Calculated properties

Within MACE-MPA-0 (machine-learned potential), NbO4Pb2 (space group I4/mmm) is found to have an elastic tensor component C11 of 201.2 GPa, an elastic tensor component C12 of 52.20 GPa, an elastic tensor component C13 of 65.97 GPa, an elastic tensor component C33 of 127.8 GPa and an elastic tensor component C44 of -243.1 GPa. Within MACE-MPA-0 (machine-learned potential), Sc8TeO3 (space group I4mm) is found to have an elastic tensor component C11 of 121.9 GPa, an elastic tensor component C12 of 63.96 GPa, an elastic tensor component C13 of 47.66 GPa, an elastic tensor component C33 of 113.0 GPa and an elastic tensor component C44 of -36.37 GPa. Within LDA, NiV (space group Pm-3m) (remark: doubtful: the cell is unstable against strain in DFT) is found to have an elastic tensor component C11 of 137.0 GPa, an elastic tensor component C12 of 285.2 GPa and an elastic tensor component C44 of 57.97 GPa. TiGe2 (space group I4/mmm) was studied in PET-OMAD-S (machine-learned potential) (remark: doubtful: the cell is unstable against strain in DFT), where its elastic tensor component C11 equals 108.3 GPa, its elastic tensor component C12 equals 139.8 GPa, its elastic tensor component C13 equals 82.66 GPa, its elastic tensor component C33 equals 185.2 GPa and its elastic tensor component C44 equals 104.5 GPa. Ga2LaSi2 (space group P-3m1) was studied in SevenNet-0 (machine-learned potential), where its elastic tensor component C11 equals 89.82 GPa, its elastic tensor component C12 equals 49.92 GPa, its elastic tensor component C13 equals 58.10 GPa, its elastic tensor component C33 equals 89.54 GPa and its elastic tensor component C44 equals -17.53 GPa. La4S7Sb (space group P-4m2) was studied in SevenNet-0 (machine-learned potential), where its elastic tensor component C11 equals 114.0 GPa, its elastic tensor component C12 equals 62.10 GPa, its elastic tensor component C13 equals 28.74 GPa, its elastic tensor component C33 equals 97.51 GPa and its elastic tensor component C44 equals -19.74 GPa. Within PET-OMat-S (machine-learned potential), Cd5Sr (space group F-43m) is found to have an elastic tensor component C11 of 24.70 GPa, an elastic tensor component C12 of 35.58 GPa and an elastic tensor component C44 of 1.54 GPa. Ca2CdCo3 (space group R-3m) was studied in PBEsol, where its elastic tensor component C11 equals 145.4 GPa, its elastic tensor component C12 equals 73.66 GPa, its elastic tensor component C13 equals 50.39 GPa, its elastic tensor component C33 equals 127.3 GPa, its elastic tensor component C44 equals 29.55 GPa and its ν (Hill average) equals 0.320. Within r2SCAN, BiO6Sr2Ta (space group Fm-3m) (remark: doubtful: the cell is unstable against strain in DFT) is found to have an elastic tensor component C11 of 297.6 GPa, an elastic tensor component C12 of 67.82 GPa and an elastic tensor component C44 of -245.9 GPa. AgAu2Pd (space group Fm-3m) was studied in PET-OMat-S (machine-learned potential), where its elastic tensor component C11 equals 119.8 GPa, its elastic tensor component C12 equals 129.3 GPa and its elastic tensor component C44 equals 68.65 GPa. L21 AlFeNi2 was studied in PET-OMat-S (machine-learned potential), where its elastic tensor component C11 equals 147.6 GPa, its elastic tensor component C12 equals 170.9 GPa and its elastic tensor component C44 equals 109.8 GPa. AuPt4Zr5 (space group P4/mmm) was studied in r2SCAN (remark: doubtful: the cell is unstable against strain in DFT), where its elastic tensor component C11 equals 134.9 GPa, its elastic tensor component C12 equals 160.5 GPa, its elastic tensor component C13 equals 165.8 GPa, its elastic tensor component C33 equals 265.9 GPa and its elastic tensor component C44 equals 82.52 GPa.